Simulation summary

- sulphur trioxide (P21/c), biaxial ε_∥ = +3%, (010) plane: PBE0-1/3 calculated minimum direct band gap 9.328 eV
- Al1 Ga1 Ru1 Zn1 (F-43m): MACE-MPA-0 (machine-learned potential) (remark: doubtful: the cell is unstable against strain in DFT) single-crystal elastic constant C11 60.95 GPa, single-crystal elastic constant C12 146.0 GPa, single-crystal elastic constant C44 49.39 GPa
- Al2 As4 Ga5 Sb3 (R3m): GAM V/N 27.5 Å3/atom
- Al3 B1 Sb4 (R3m): rev-vdW-DF2 electronic density of states near the Fermi level (within about 0.2 eV) 0.035 states/eV per atom